Calculated properties

Calculations on BaPd4Au8 in I4/mmm with DFT (r2SCAN) yield a volume of 18.7 Å^3/atom.

With r²SCAN+rVV10, we obtain for Cl<sub>6</sub>GaMgSc in #163 a volume of 25.6 Å^3/atom.